Simulation summary

formula  space group  theory  remark  hole mass (harmonic mean over directions) [m_e]
GaAl2N3  Imm2  TASK  doubtful  0.642